DFT results

Sr2Pd4As3Pb (space group No. 115)
functional: DFT (LDA)
remark: doubtful: it includes the strain energy of another functional's geometry
ΔHf: -0.70 eV/atom

Cs2SiF2Br2Cl2 (space group No. 69)
functional: hybrid DFT (HSE06)
remark: doubtful: two programs disagree under PBEsol
lattice parameter a: 10.30 Å
unit-cell edge length b: 10.21 Å
mean distance d_avg of the 2 nearest atoms from the Si site: 1.648 Å

C12H8Br2AuN4 (space group P-1)
functional: HSE06+D3(BJ)
remark: doubtful: a missing or small moment may come from starting with too little spin, or none
DOS within ~0.4 eV of EF: 0.104 states/eV per atom

RuOCl2 (space group No. 71), P = 4 GPa
functional: HSE06+D3(BJ)
calculated electronic band gap: 0.00 eV

Fe5SnAl4 (space group No. 123)
functional: SevenNet-l3i5 (machine-learned potential)
wavenumber of the lowest-lying optical phonon at the Brillouin zone centre (negative if imaginary): 73.50 1/cm

Ca2CuGa3Al4 (space group No. 115)
functional: WC
average volume per atom: 19.2 Å3/atom

Ag2B2SSe3 (space group No. 5), C2 chemical order, 50% hetero-pairs
functional: DFT (r2SCAN)
average volume per atom: 18.3 Å3/atom

Hf2AuNiCu2In2 (space group No. 115)
functional: AM05
remark: doubtful: it includes the strain energy of another functional's geometry
ΔHf: -0.32 eV/atom

HfWTi3C5 (space group No. 160)
functional: DFT-PBEsol
DOS within ~0.2 eV of EF: 0.255 states/eV per atom

Mn2Li5Ga (space group No. 55)
functional: DFT-PBEsol
net magnetization: 0.00 μB/atom

LiSeAsS (space group No. 8), (100)-plane biaxial strain: +1%
functional: GAM
E_onset (α = 10 μm⁻¹): 0.938 eV
reflectance R at λ = 589 nm: 25.83 %
refractive index at a wavelength of 589 nm: 2.723
589 nm extinction coefficient: 0.908
refractive index at a wavelength of 193 nm: 2.317
193 nm extinction coefficient: 1.405

Sr3Sn2GeF18 (space group No. 155)
functional: G0W0+BSE
Eb (lowest direct exciton): 2.656 eV
energy of the lowest optically active exciton: 7.938 eV
E_onset (α = 10 μm⁻¹): 8.034 eV
reflectance R at λ = 589 nm: 2.775 %
refractive index at a wavelength of 589 nm: 1.400
refractive index at a wavelength of 193 nm: 1.494